Relaxed structures from a DFT study of the reaction O-H* + InCl3 → O-InCl2* + HCl (first ligand exchange) on hydroxylated monoclinic HfO2(-111), with 2.3 terminal OH and 2.3 bridging OH per nm²

They can include metastable forms, forms that only their symmetry keeps from distorting, and reference structures, such as a clean host or a free molecule. Many lattices were held, and may come from another functional. Learned potentials proposed many of the starting structures, and made any amorphous part.

A slab (3 Cl, 12 H, 36 Hf, 1 In and 78 O atoms), relaxed in r2SCAN+rVV10 with the first 45 atoms held:
130
Lattice="11.8704 0 0 -4.9449 11.0328 0 0 0 27.5" pbc="T T F"
H 5.751 0.775 6.004
H 0.148 4.439 6
H 6.411 8.122 6.001
O 6.536 0.742 6.556
O 0.933 4.409 6.553
O 7.196 8.091 6.554
H 7.313 2.317 6.789
H 1.708 5.995 6.787
H -3.897 9.674 6.787
O 7.827 3.063 7.194
O 2.221 6.74 7.193
O -3.384 10.418 7.194
O 10.59 0.437 7.717
O 4.985 4.115 7.717
O -0.62 7.793 7.717
O 4.18 0.523 7.891
O -1.425 4.201 7.891
O 4.84 7.878 7.891
O 1.743 1.992 8.309
Hf 9.5 2.307 8.263
O 8.008 5.67 8.308
Hf 3.895 5.984 8.263
O 2.403 9.348 8.307
Hf -1.71 9.662 8.263
Hf 6.26 0.164 8.485
O 8.253 0.694 8.528
Hf 3.756 2.563 8.468
Hf 0.655 3.841 8.484
O 2.648 4.372 8.528
Hf -1.849 6.241 8.467
Hf 6.92 7.519 8.484
O -2.957 8.05 8.527
Hf 4.416 9.918 8.467
Hf 0.508 0.409 8.787
Hf 6.774 4.087 8.787
Hf 1.168 7.764 8.787
O 5.817 2.115 9.188
O 0.213 5.793 9.187
O 6.478 9.47 9.187
O -0.555 2.245 9.378
O 5.71 5.923 9.378
O 0.105 9.6 9.378
O 8.502 3.201 9.728
O 2.897 6.879 9.728
O -2.708 10.556 9.728
O 3.698 2.759 10.432
O -1.905 6.45 10.438
O 4.358 10.119 10.433
O 6.606 0.148 10.782
O 1.006 3.823 10.782
O 7.277 7.505 10.79
O 0.208 0.296 10.937
O 6.475 3.98 10.937
O 0.865 7.658 10.94
Hf 5.492 1.977 11.289
Hf -0.116 5.658 11.295
Hf 6.153 9.334 11.292
Hf -0.269 2.275 11.537
Hf 5.998 5.96 11.539
O 4.223 0.413 11.626
O -1.38 4.088 11.611
O 4.885 7.771 11.612
Hf 0.388 9.638 11.569
O 9.622 1.683 11.666
Hf 8.511 3.494 11.75
O 4.019 5.366 11.666
Hf 2.903 7.178 11.747
O -1.584 9.034 11.688
Hf -2.694 10.842 11.758
Hf 8.357 0.122 11.975
Hf 2.756 3.802 11.969
Hf -2.842 7.466 12.002
O 1.774 1.785 12.355
O 8.038 5.476 12.358
O 2.419 9.159 12.352
O 7.231 1.947 12.498
O 1.632 5.633 12.492
O -3.973 9.304 12.506
O 4.558 3.022 12.828
O 5.204 10.371 12.831
O -1.056 6.664 12.856
O -0.281 2.529 13.565
O 5.985 6.21 13.57
O 0.359 9.902 13.61
O 8.795 3.504 13.903
O 3.205 7.203 13.904
O -2.399 10.861 13.968
O 2.425 3.676 14.05
O -3.157 7.341 14.11
O 3.088 11.022 14.075
Hf 1.465 1.686 14.495
Hf 7.731 5.357 14.498
Hf 2.115 9.041 14.496
O 0 5.046 14.74
O 6.234 8.753 14.691
O 5.596 1.414 14.75
Hf 7.593 1.933 14.798
Hf 4.493 3.247 14.785
Hf 1.994 5.604 14.784
Hf -1.086 6.822 14.84
Hf -3.676 9.289 14.797
Hf 5.132 10.573 14.795
O 0.219 0.102 14.983
Hf -1.267 3.447 15.031
O 6.513 3.781 15.003
Hf 4.996 7.153 15.023
O 0.914 7.432 14.967
Hf -0.587 10.897 15.112
O 9.659 1.567 15.407
O 4.062 5.261 15.394
O 3.262 1.734 15.514
O -2.354 5.282 15.537
O -1.507 8.902 15.46
O 3.924 9.017 15.562
O 0.419 2.706 16.083
O 6.689 6.418 16.087
O 1.135 10.063 16.072
H 0.943 3.462 16.476
H 7.197 7.176 16.481
H 1.635 10.795 16.52
O 7.316 1.353 16.731
O 1.73 4.958 16.699
O -3.883 8.751 16.732
H 2.523 4.916 17.241
H 8.112 1.328 17.27
In -2.055 8.74 17.554
Cl -0.742 6.802 17.838
Cl -1.202 10.967 17.931
H -2.661 10.139 20.208
Cl -2.945 8.885 20.263

A slab (3 Cl, 12 H, 36 Hf, 1 In and 78 O atoms), relaxed in r2SCAN+rVV10 with the first 45 atoms held:
130
Lattice="11.8704 0 0 -4.9449 11.0328 0 0 0 27.5" pbc="T T F"
H 5.751 0.775 6.004
H 0.148 4.439 6
H 6.411 8.122 6.001
O 6.536 0.742 6.556
O 0.933 4.409 6.553
O 7.196 8.091 6.554
H 7.313 2.317 6.789
H 1.708 5.995 6.787
H -3.897 9.674 6.787
O 7.827 3.063 7.194
O 2.221 6.74 7.193
O -3.384 10.418 7.194
O 10.59 0.437 7.717
O 4.985 4.115 7.717
O -0.62 7.793 7.717
O 4.18 0.523 7.891
O -1.425 4.201 7.891
O 4.84 7.878 7.891
O 1.743 1.992 8.309
Hf 9.5 2.307 8.263
O 8.008 5.67 8.308
Hf 3.895 5.984 8.263
O 2.403 9.348 8.307
Hf -1.71 9.662 8.263
Hf 6.26 0.164 8.485
O 8.253 0.694 8.528
Hf 3.756 2.563 8.468
Hf 0.655 3.841 8.484
O 2.648 4.372 8.528
Hf -1.849 6.241 8.467
Hf 6.92 7.519 8.484
O -2.957 8.05 8.527
Hf 4.416 9.918 8.467
Hf 0.508 0.409 8.787
Hf 6.774 4.087 8.787
Hf 1.168 7.764 8.787
O 5.817 2.115 9.188
O 0.213 5.793 9.187
O 6.478 9.47 9.187
O -0.555 2.245 9.378
O 5.71 5.923 9.378
O 0.105 9.6 9.378
O 8.502 3.201 9.728
O 2.897 6.879 9.728
O -2.708 10.556 9.728
O 3.71 2.781 10.445
O -1.897 6.456 10.428
O 4.357 10.133 10.433
O 6.611 0.166 10.794
O 1.021 3.827 10.796
O 7.272 7.505 10.77
O 0.201 0.301 10.936
O 6.471 3.968 10.946
O 0.869 7.664 10.941
Hf 5.477 1.99 11.315
Hf -0.103 5.657 11.289
Hf 6.15 9.331 11.286
Hf -0.268 2.286 11.533
Hf 6 5.958 11.539
O 4.214 0.41 11.59
O -1.386 4.095 11.576
O 4.881 7.768 11.589
Hf 0.39 9.652 11.567
O 9.615 1.687 11.682
Hf 8.513 3.502 11.743
O 4.03 5.352 11.705
Hf 2.906 7.173 11.746
O -1.574 9.041 11.704
Hf -2.702 10.846 11.751
Hf 8.357 0.118 11.982
Hf 2.775 3.783 12.019
Hf -2.851 7.474 11.971
O 1.765 1.79 12.35
O 8.037 5.479 12.33
O 2.425 9.164 12.343
O 1.638 5.638 12.499
O -3.979 9.298 12.482
O 7.228 1.944 12.55
O -1.059 6.677 12.827
O 5.193 10.355 12.836
O 4.546 2.915 12.92
O -0.279 2.579 13.552
O 6.006 6.266 13.553
O 0.436 10.021 13.614
O 8.842 3.55 13.895
O 3.193 7.241 13.899
O -2.426 10.844 13.914
O 2.416 3.693 14.091
O -3.184 7.33 14.06
O 3.081 11.029 14.109
Hf 1.447 1.691 14.478
Hf 7.734 5.381 14.483
Hf 2.153 9.052 14.482
Hf 7.669 1.974 14.743
O -0.003 5.088 14.722
O 6.262 8.756 14.71
O 6.507 3.78 14.813
Hf 1.987 5.633 14.788
Hf -1.119 6.885 14.788
Hf -3.627 9.271 14.79
Hf 5.167 10.563 14.797
Hf 4.48 3.284 14.933
O 0.239 0.095 14.983
Hf -1.237 3.505 15.034
Hf 5.011 7.171 15.022
O 0.904 7.475 14.998
Hf -0.695 10.804 15.106
O 5.69 1.384 15.276
O 9.686 1.565 15.331
O 4.053 5.305 15.342
O -1.532 8.885 15.32
O 3.252 1.665 15.387
O -2.339 5.344 15.557
O 3.94 9.017 15.56
O 0.421 2.727 16.078
O 6.681 6.388 16.07
O 1.154 10 16.161
H 0.948 3.475 16.48
H 7.203 7.113 16.507
O 1.716 5.012 16.702
O -3.892 8.686 16.705
O 7.673 2.058 16.848
H 0.963 9.353 16.855
H 8.479 1.79 17.303
H 2.484 4.916 17.276
H -3.156 8.745 17.322
In 5.888 1.146 17.551
Cl 4.754 3.339 17.627
Cl -1.232 10.877 17.678
Cl 6.933 0.159 19.408

A slab (3 Cl, 12 H, 36 Hf, 1 In and 78 O atoms), relaxed in r2SCAN+rVV10 with the first 45 atoms held:
130
Lattice="11.8704 0 0 -4.9449 11.0328 0 0 0 27.5" pbc="T T F"
H 5.751 0.775 6.004
H 0.148 4.439 6
H 6.411 8.122 6.001
O 6.536 0.742 6.556
O 0.933 4.409 6.553
O 7.196 8.091 6.554
H 7.313 2.317 6.789
H 1.708 5.995 6.787
H -3.897 9.674 6.787
O 7.827 3.063 7.194
O 2.221 6.74 7.193
O -3.384 10.418 7.194
O 10.59 0.437 7.717
O 4.985 4.115 7.717
O -0.62 7.793 7.717
O 4.18 0.523 7.891
O -1.425 4.201 7.891
O 4.84 7.878 7.891
O 1.743 1.992 8.309
Hf 9.5 2.307 8.263
O 8.008 5.67 8.308
Hf 3.895 5.984 8.263
O 2.403 9.348 8.307
Hf -1.71 9.662 8.263
Hf 6.26 0.164 8.485
O 8.253 0.694 8.528
Hf 3.756 2.563 8.468
Hf 0.655 3.841 8.484
O 2.648 4.372 8.528
Hf -1.849 6.241 8.467
Hf 6.92 7.519 8.484
O -2.957 8.05 8.527
Hf 4.416 9.918 8.467
Hf 0.508 0.409 8.787
Hf 6.774 4.087 8.787
Hf 1.168 7.764 8.787
O 5.817 2.115 9.188
O 0.213 5.793 9.187
O 6.478 9.47 9.187
O -0.555 2.245 9.378
O 5.71 5.923 9.378
O 0.105 9.6 9.378
O 8.502 3.201 9.728
O 2.897 6.879 9.728
O -2.708 10.556 9.728
O 3.697 2.759 10.43
O -1.907 6.452 10.44
O 4.364 10.121 10.434
O 6.604 0.144 10.784
O 1.003 3.827 10.781
O 7.284 7.515 10.798
O 0.209 0.289 10.942
O 6.474 3.981 10.936
O 0.86 7.66 10.942
Hf 5.493 1.978 11.288
Hf -0.122 5.663 11.306
Hf 6.153 9.334 11.29
Hf -0.268 2.278 11.535
Hf 5.999 5.964 11.535
O 4.221 0.413 11.617
O -1.383 4.085 11.606
O 4.884 7.773 11.599
Hf 0.382 9.636 11.581
O 9.626 1.674 11.667
Hf 8.512 3.485 11.749
O 4.023 5.37 11.669
Hf 2.9 7.181 11.745
O -1.597 9.034 11.688
Hf -2.689 10.851 11.753
Hf 8.354 0.118 11.976
Hf 2.755 3.807 11.962
Hf -2.83 7.453 12.012
O 1.771 1.79 12.345
O 2.415 9.163 12.345
O 8.039 5.47 12.356
O 7.23 1.942 12.49
O 1.633 5.638 12.486
O -3.976 9.306 12.547
O 4.555 3.021 12.82
O 5.207 10.344 12.845
O -1.067 6.657 12.873
O -0.284 2.537 13.561
O 6.006 6.253 13.564
O 0.333 9.877 13.624
O 8.796 3.489 13.898
O 3.212 7.206 13.896
O -2.384 10.872 13.949
O 2.419 3.687 14.035
O -3.16 7.343 14.133
O 3.088 11.022 14.069
Hf 1.463 1.703 14.489
Hf 7.735 5.336 14.484
Hf 2.109 9.04 14.485
O -0.011 5.053 14.749
Hf -3.629 9.315 14.734
O 5.59 1.41 14.752
Hf 7.59 1.922 14.807
Hf 4.49 3.252 14.776
Hf 1.985 5.607 14.778
O 6.271 8.765 14.822
Hf 5.135 10.576 14.802
Hf -1.101 6.834 14.897
O 0.908 7.435 14.93
O 0.24 0.099 14.984
Hf -1.267 3.448 15.037
O 6.508 3.774 14.972
Hf 4.991 7.153 15.019
Hf -0.595 10.906 15.152
O 9.667 1.556 15.402
O 4.07 5.269 15.374
O 3.252 1.753 15.486
O 9.498 5.265 15.533
O 3.925 9.014 15.549
O -1.619 8.922 15.55
O 0.421 2.705 16.076
O 6.668 6.347 16.094
O 1.154 10.046 16.056
H 0.947 3.458 16.477
H 1.637 10.754 16.548
H 7.211 7.004 16.559
O 7.317 1.37 16.734
O 1.748 4.927 16.676
O -3.823 8.873 16.83
H 8.078 1.381 17.322
H 2.516 4.892 17.253
H 7.306 9.129 17.391
Cl -0.644 6.785 17.598
Cl 3.874 0.056 17.777
In -1.924 8.81 17.821
Cl -2.882 8.676 19.969

A slab (3 Cl, 12 H, 36 Hf, 1 In and 78 O atoms), relaxed in r2SCAN+rVV10 with the first 45 atoms held:
130
Lattice="11.8704 0 0 -4.9449 11.0328 0 0 0 27.5" pbc="T T F"
H 5.751 0.775 6.004
H 0.148 4.439 6
H 6.411 8.122 6.001
O 6.536 0.742 6.556
O 0.933 4.409 6.553
O 7.196 8.091 6.554
H 7.313 2.317 6.789
H 1.708 5.995 6.787
H -3.897 9.674 6.787
O 7.827 3.063 7.194
O 2.221 6.74 7.193
O -3.384 10.418 7.194
O 10.59 0.437 7.717
O 4.985 4.115 7.717
O -0.62 7.793 7.717
O 4.18 0.523 7.891
O -1.425 4.201 7.891
O 4.84 7.878 7.891
O 1.743 1.992 8.309
Hf 9.5 2.307 8.263
O 8.008 5.67 8.308
Hf 3.895 5.984 8.263
O 2.403 9.348 8.307
Hf -1.71 9.662 8.263
Hf 6.26 0.164 8.485
O 8.253 0.694 8.528
Hf 3.756 2.563 8.468
Hf 0.655 3.841 8.484
O 2.648 4.372 8.528
Hf -1.849 6.241 8.467
Hf 6.92 7.519 8.484
O -2.957 8.05 8.527
Hf 4.416 9.918 8.467
Hf 0.508 0.409 8.787
Hf 6.774 4.087 8.787
Hf 1.168 7.764 8.787
O 5.817 2.115 9.188
O 0.213 5.793 9.187
O 6.478 9.47 9.187
O -0.555 2.245 9.378
O 5.71 5.923 9.378
O 0.105 9.6 9.378
O 8.502 3.201 9.728
O 2.897 6.879 9.728
O -2.708 10.556 9.728
O 3.697 2.765 10.431
O -1.906 6.451 10.44
O 4.365 10.123 10.434
O 6.604 0.146 10.784
O 1.006 3.824 10.783
O 7.285 7.516 10.796
O 0.211 0.289 10.942
O 6.474 3.981 10.937
O 0.86 7.66 10.941
Hf 5.491 1.979 11.289
Hf -0.119 5.661 11.304
Hf 6.153 9.333 11.289
Hf -0.267 2.277 11.536
Hf 5.999 5.965 11.535
O 4.221 0.412 11.616
O -1.381 4.084 11.606
O 4.882 7.774 11.592
Hf 0.383 9.637 11.581
O 9.628 1.674 11.667
Hf 8.513 3.484 11.748
O 4.025 5.371 11.679
Hf 2.899 7.181 11.746
O -1.596 9.032 11.686
Hf -2.688 10.847 11.751
Hf 8.354 0.119 11.975
Hf 2.754 3.81 11.973
Hf -2.831 7.452 12.009
O 1.775 1.787 12.346
O 2.415 9.166 12.344
O 8.043 5.468 12.353
O 7.231 1.942 12.49
O 1.633 5.638 12.484
O -3.977 9.305 12.546
O 4.547 3.014 12.825
O 5.208 10.343 12.844
O -1.066 6.653 12.871
O -0.279 2.534 13.564
O 6.026 6.283 13.556
O 0.331 9.873 13.625
O 8.805 3.487 13.894
O 3.208 7.221 13.9
O -2.38 10.863 13.948
O 2.404 3.681 14.055
O -3.151 7.349 14.132
O 3.092 11.023 14.07
Hf 1.474 1.695 14.481
Hf 7.734 5.336 14.48
Hf 2.113 9.041 14.486
Hf -3.63 9.314 14.736
O 5.599 1.403 14.755
Hf 7.595 1.921 14.808
Hf 4.493 3.248 14.781
O -0.01 5.054 14.765
Hf 2.002 5.615 14.798
O 6.274 8.768 14.824
Hf 5.137 10.576 14.802
Hf -1.099 6.832 14.887
O 0.902 7.438 14.935
O 0.242 0.102 14.984
Hf -1.267 3.45 15.03
O 6.517 3.77 14.96
Hf 4.993 7.151 15.019
Hf -0.588 10.906 15.154
O 4.102 5.251 15.29
O 9.676 1.56 15.407
O 3.255 1.739 15.485
O 9.496 5.263 15.526
O 3.929 9.018 15.55
O -1.619 8.922 15.576
O 0.437 2.707 16.086
O 6.668 6.342 16.091
O 1.159 10.043 16.059
H 0.988 3.409 16.501
H 7.209 6.989 16.572
H 1.642 10.752 16.551
O 7.324 1.368 16.734
O 1.893 5.156 16.738
O -3.833 8.891 16.836
H 8.082 1.381 17.324
H 1.2 5.498 17.314
H 7.287 9.139 17.386
Cl -0.731 6.745 17.629
Cl 3.91 0.072 17.79
In -1.935 8.851 17.819
Cl -2.852 8.687 19.977

A slab (2 Cl, 11 H, 36 Hf, 1 In and 78 O atoms), relaxed in r2SCAN+rVV10 with the first 45 atoms held:
128
Lattice="11.8704 0 0 -4.9449 11.0328 0 0 0 27.5" pbc="T T F"
H 5.751 0.775 6.004
H 0.148 4.439 6
H 6.411 8.122 6.001
O 6.536 0.742 6.556
O 0.933 4.409 6.553
O 7.196 8.091 6.554
H 7.313 2.317 6.789
H 1.708 5.995 6.787
H -3.897 9.674 6.787
O 7.827 3.063 7.194
O 2.221 6.74 7.193
O -3.384 10.418 7.194
O 10.59 0.437 7.717
O 4.985 4.115 7.717
O -0.62 7.793 7.717
O 4.18 0.523 7.891
O -1.425 4.201 7.891
O 4.84 7.878 7.891
O 1.743 1.992 8.309
Hf 9.5 2.307 8.263
O 8.008 5.67 8.308
Hf 3.895 5.984 8.263
O 2.403 9.348 8.307
Hf -1.71 9.662 8.263
Hf 6.26 0.164 8.485
O 8.253 0.694 8.528
Hf 3.756 2.563 8.468
Hf 0.655 3.841 8.484
O 2.648 4.372 8.528
Hf -1.849 6.241 8.467
Hf 6.92 7.519 8.484
O -2.957 8.05 8.527
Hf 4.416 9.918 8.467
Hf 0.508 0.409 8.787
Hf 6.774 4.087 8.787
Hf 1.168 7.764 8.787
O 5.817 2.115 9.188
O 0.213 5.793 9.187
O 6.478 9.47 9.187
O -0.555 2.245 9.378
O 5.71 5.923 9.378
O 0.105 9.6 9.378
O 8.502 3.201 9.728
O 2.897 6.879 9.728
O -2.708 10.556 9.728
O 3.705 2.77 10.436
O -1.906 6.447 10.431
O 4.36 10.123 10.435
O 6.615 0.164 10.789
O 1.006 3.824 10.786
O 7.271 7.506 10.78
O 0.203 0.297 10.937
O 6.473 3.97 10.942
O 0.864 7.658 10.939
Hf 5.489 1.978 11.291
Hf -0.113 5.66 11.291
Hf 6.154 9.333 11.291
Hf -0.273 2.276 11.539
Hf 5.996 5.957 11.543
O 4.22 0.415 11.594
O -1.384 4.09 11.605
O 4.886 7.768 11.611
Hf 0.389 9.643 11.563
O 9.612 1.684 11.675
Hf 8.513 3.501 11.747
O 4.023 5.356 11.682
O -1.582 9.039 11.689
Hf 2.905 7.176 11.751
Hf -2.695 10.848 11.758
Hf 8.36 0.111 11.986
Hf 2.755 3.795 11.982
Hf -2.852 7.474 11.98
O 1.765 1.793 12.348
O 8.032 5.477 12.345
O 2.424 9.159 12.341
O 7.225 1.95 12.544
O 1.634 5.632 12.489
O -3.973 9.306 12.5
O -1.067 6.678 12.832
O 5.206 10.361 12.839
O 4.553 2.975 12.859
O -0.297 2.524 13.567
O 5.986 6.215 13.573
O 0.387 9.96 13.591
O 8.807 3.533 13.905
O 3.207 7.202 13.912
O -2.4 10.874 13.939
O 2.417 3.674 14.06
O -3.187 7.332 14.074
O 3.098 11.027 14.092
Hf 1.461 1.682 14.492
Hf 7.735 5.375 14.502
Hf 2.117 9.041 14.499
Hf 7.603 1.953 14.749
O -0.014 5.063 14.714
O 6.252 8.747 14.721
Hf 4.489 3.226 14.816
Hf 1.985 5.605 14.783
Hf -1.116 6.886 14.797
Hf -3.616 9.283 14.797
Hf 5.159 10.557 14.804
O 5.633 1.408 14.945
O 0.894 7.427 14.938
O 0.235 0.093 14.996
Hf -1.253 3.481 15.03
O 6.518 3.781 14.976
Hf 5.003 7.151 15.035
Hf -0.61 10.815 15.14
O 9.634 1.582 15.42
O 4.056 5.246 15.401
O -1.553 8.899 15.382
O 3.243 1.704 15.498
O -2.342 5.334 15.566
O 3.927 9.02 15.573
O 1.122 9.944 16.037
O 0.413 2.719 16.082
O 6.687 6.399 16.088
H 0.931 3.469 16.486
H 7.201 7.15 16.496
O 1.681 5.022 16.709
O 7.955 8.704 16.719
O 7.481 1.595 16.897
H 8.391 1.628 17.225
H 2.455 4.988 17.279
H -3.148 8.703 17.3
In 1.582 10.95 17.728
Cl 4.145 0.235 17.953
Cl 2.921 10.258 19.475

A slab (2 Cl, 11 H, 36 Hf, 1 In and 78 O atoms), relaxed in r2SCAN+rVV10 with the first 45 atoms held:
128
Lattice="11.8704 0 0 -4.9449 11.0328 0 0 0 27.5" pbc="T T F"
H 5.751 0.775 6.004
H 0.148 4.439 6
H 6.411 8.122 6.001
O 6.536 0.742 6.556
O 0.933 4.409 6.553
O 7.196 8.091 6.554
H 7.313 2.317 6.789
H 1.708 5.995 6.787
H -3.897 9.674 6.787
O 7.827 3.063 7.194
O 2.221 6.74 7.193
O -3.384 10.418 7.194
O 10.59 0.437 7.717
O 4.985 4.115 7.717
O -0.62 7.793 7.717
O 4.18 0.523 7.891
O -1.425 4.201 7.891
O 4.84 7.878 7.891
O 1.743 1.992 8.309
Hf 9.5 2.307 8.263
O 8.008 5.67 8.308
Hf 3.895 5.984 8.263
O 2.403 9.348 8.307
Hf -1.71 9.662 8.263
Hf 6.26 0.164 8.485
O 8.253 0.694 8.528
Hf 3.756 2.563 8.468
Hf 0.655 3.841 8.484
O 2.648 4.372 8.528
Hf -1.849 6.241 8.467
Hf 6.92 7.519 8.484
O -2.957 8.05 8.527
Hf 4.416 9.918 8.467
Hf 0.508 0.409 8.787
Hf 6.774 4.087 8.787
Hf 1.168 7.764 8.787
O 5.817 2.115 9.188
O 0.213 5.793 9.187
O 6.478 9.47 9.187
O -0.555 2.245 9.378
O 5.71 5.923 9.378
O 0.105 9.6 9.378
O 8.502 3.201 9.728
O 2.897 6.879 9.728
O -2.708 10.556 9.728
O 3.697 2.767 10.434
O -1.905 6.443 10.435
O 4.362 10.119 10.434
O 6.609 0.146 10.783
O 1.006 3.827 10.783
O 7.274 7.519 10.791
O 0.209 0.294 10.939
O 6.468 3.978 10.939
O 0.863 7.651 10.938
Hf 5.491 1.983 11.292
Hf -0.11 5.655 11.292
Hf 6.149 9.333 11.29
Hf -0.27 2.279 11.544
Hf 0.387 9.63 11.542
O 4.222 0.412 11.61
O -1.378 4.089 11.617
Hf 5.993 5.963 11.566
O 4.883 7.77 11.605
O 9.625 1.679 11.67
Hf 8.51 3.495 11.749
O 4.021 5.359 11.683
O -1.598 9.04 11.675
Hf -2.696 10.858 11.744
Hf 2.911 7.169 11.76
Hf 8.357 0.119 11.976
Hf 2.754 3.795 11.984
Hf -2.85 7.465 11.984
O 1.766 1.798 12.35
O 8.031 5.478 12.336
O 2.424 9.146 12.35
O 7.237 1.953 12.49
O 1.635 5.628 12.503
O -3.98 9.312 12.539
O 4.54 3.002 12.837
O -1.061 6.681 12.836
O 5.217 10.354 12.842
O -0.285 2.516 13.578
O 5.981 6.247 13.596
O 0.362 9.88 13.572
O 8.809 3.517 13.911
O 3.212 7.197 13.944
O -2.416 10.889 13.911
O 2.419 3.65 14.08
O -3.183 7.337 14.085
O 3.077 11.024 14.055
Hf 1.467 1.694 14.51
Hf 7.723 5.353 14.49
Hf 2.122 9.033 14.495
O 5.585 1.376 14.719
O -0.009 5.059 14.715
Hf -3.599 9.305 14.738
Hf 7.585 1.921 14.788
Hf 4.489 3.205 14.804
Hf 1.993 5.603 14.801
Hf -1.108 6.875 14.801
O 6.276 8.758 14.847
Hf 5.142 10.577 14.798
O 0.252 0.094 15.031
Hf -1.263 3.471 15.036
O 6.501 3.743 14.96
O 0.896 7.443 14.992
Hf -0.599 10.823 15.041
Hf 5.01 7.143 15.142
O 9.656 1.564 15.403
O 4.056 5.22 15.395
O -1.594 8.905 15.375
O 3.905 9.063 15.507
O 3.26 1.652 15.571
O -2.337 5.335 15.57
O 6.769 6.305 16.028
O 0.418 2.718 16.096
O 1.067 10.063 16.085
H 0.931 3.475 16.497
H 1.585 10.812 16.494
O 7.284 1.324 16.711
O 1.685 5.018 16.721
O -3.819 9.118 16.923
H -4.383 9.837 17.239
H 8.058 1.292 17.281
H 2.449 5.016 17.306
In 7.317 7.289 17.708
Cl 4.931 7.669 17.972
Cl 8.645 6.498 19.412

A slab (2 Cl, 11 H, 36 Hf, 1 In and 78 O atoms), relaxed in r2SCAN+rVV10 with the first 45 atoms held:
128
Lattice="11.8704 0 0 -4.9449 11.0328 0 0 0 27.5" pbc="T T F"
H 5.751 0.775 6.004
H 0.148 4.439 6
H 6.411 8.122 6.001
O 6.536 0.742 6.556
O 0.933 4.409 6.553
O 7.196 8.091 6.554
H 7.313 2.317 6.789
H 1.708 5.995 6.787
H -3.897 9.674 6.787
O 7.827 3.063 7.194
O 2.221 6.74 7.193
O -3.384 10.418 7.194
O 10.59 0.437 7.717
O 4.985 4.115 7.717
O -0.62 7.793 7.717
O 4.18 0.523 7.891
O -1.425 4.201 7.891
O 4.84 7.878 7.891
O 1.743 1.992 8.309
Hf 9.5 2.307 8.263
O 8.008 5.67 8.308
Hf 3.895 5.984 8.263
O 2.403 9.348 8.307
Hf -1.71 9.662 8.263
Hf 6.26 0.164 8.485
O 8.253 0.694 8.528
Hf 3.756 2.563 8.468
Hf 0.655 3.841 8.484
O 2.648 4.372 8.528
Hf -1.849 6.241 8.467
Hf 6.92 7.519 8.484
O -2.957 8.05 8.527
Hf 4.416 9.918 8.467
Hf 0.508 0.409 8.787
Hf 6.774 4.087 8.787
Hf 1.168 7.764 8.787
O 5.817 2.115 9.188
O 0.213 5.793 9.187
O 6.478 9.47 9.187
O -0.555 2.245 9.378
O 5.71 5.923 9.378
O 0.105 9.6 9.378
O 8.502 3.201 9.728
O 2.897 6.879 9.728
O -2.708 10.556 9.728
O 3.713 2.788 10.442
O -1.892 6.475 10.43
O 4.364 10.151 10.432
O 6.621 0.17 10.801
O 1.02 3.831 10.793
O 7.279 7.515 10.764
O 0.197 0.303 10.941
O 6.472 3.972 10.948
O 0.868 7.657 10.943
Hf 5.482 1.986 11.31
Hf -0.107 5.662 11.291
Hf 6.154 9.331 11.283
Hf -0.268 2.289 11.545
Hf 5.998 5.971 11.523
O 4.872 7.764 11.531
Hf 0.392 9.648 11.549
O 4.217 0.411 11.569
O -1.389 4.096 11.555
O 9.622 1.679 11.716
Hf 8.519 3.506 11.739
O 4.04 5.349 11.725
O -1.571 9.046 11.702
Hf 2.913 7.17 11.754
Hf -2.706 10.853 11.755
Hf 8.36 0.106 11.998
Hf 2.768 3.782 12.01
Hf -2.851 7.497 11.981
O 1.759 1.801 12.348
O 8.042 5.499 12.306
O 2.421 9.152 12.345
O 1.639 5.625 12.512
O -3.981 9.307 12.483
O 7.234 1.963 12.559
O -1.075 6.663 12.839
O 4.53 2.905 12.903
O 5.156 10.259 12.857
O 6.053 6.389 13.53
O -0.28 2.628 13.56
O 0.432 10.011 13.586
O 8.83 3.58 13.883
O 3.243 7.234 13.905
O -2.371 10.874 13.897
O 2.427 3.66 14.102
O -3.17 7.381 14.101
O 3.073 11.028 14.113
Hf 7.768 5.447 14.432
Hf 1.46 1.7 14.485
Hf 2.163 9.034 14.489
O 0.193 0.145 14.746
Hf 7.638 2.009 14.729
O 6.48 3.84 14.841
O -0.005 5.08 14.775
Hf 2.005 5.62 14.788
Hf -1.098 6.898 14.802
Hf -3.578 9.367 14.844
Hf 5.154 10.558 14.811
Hf 4.467 3.212 14.903
O 0.922 7.451 14.926
O 6.32 8.774 14.963
O 5.706 1.419 15.082
Hf -1.258 3.502 15.053
Hf 5.056 7.148 15.062
Hf -0.598 10.827 15.074
O 4.067 5.278 15.326
O 9.639 1.528 15.365
O -1.484 8.896 15.352
O 3.253 1.612 15.509
O -2.35 5.361 15.565
O 3.915 9.011 15.588
O 0.405 2.705 16.09
O 6.651 6.209 16.076
O 1.054 9.935 16.134
H 0.932 3.452 16.49
O 7.88 2.876 16.724
O 1.742 4.999 16.704
O -3.552 9.853 16.765
H 1.545 10.419 16.805
H 8.503 2.489 17.349
In 6.746 4.574 17.344
H 2.527 4.886 17.251
H -2.932 9.444 17.375
Cl 4.677 3.363 17.663
Cl 7.755 5.171 19.359
